With DFT-PBEsol, we obtain for Fe2Ir2Co2GaSi (P-4m2) a ΔE_f of -0.30 eV per atom.
With PET-OMat-S (machine-learned potential), we obtain for LaCoSiP (P4/nmm, no. 129) a frequency of the lowest Γ-point optical mode (negative values denote imaginary frequencies) of 67.43 cm-1.
With r2SCAN+rVV10, we obtain for Sc₂SeTe₂ (R3m, no. 160) (-2.4% isotropic strain within the (0001) plane) a cell parameter a of 3.933 angstrom, a length of lattice vector c of 60.47 angstrom, a density ρ of 5.215 g/cm^3, an average nearest-neighbor distance ⟨d_NN⟩ of 2.790 angstrom, a shortest Se nearest-neighbour distance of 2.610 angstrom and a maximum distance from Se to its first-shell neighbors of 2.850 angstrom.
Calculations on BaAl₂SnO₆ (P4/mmm, no. 123) (at 12 GPa) with DFT-PBEsol yield a mean atomic volume of 10.0 Å³/atom.
With DFT-PBEsol, we obtain for Sr2NaAuO4 (P4/mmm) a mean atomic volume of 14.6 Å³/atom.
With r2SCAN+D3(BJ), we obtain for Ta2BSe2 (R-3m) a mean density of states in a window of roughly ±0.2 eV centred on E_F of 0.301 states/eV per atom.
With PBEsol+D3(BJ), we obtain for LiKSO₄ (I4̄, no. 82) (in the unit cell of LiAgSO₄) a calculated minimum direct band gap of 6.131 eV.
Calculations on C6H7IO3 (P1) with rVV10 yield a mean atomic volume of 10.6 Å³/atom.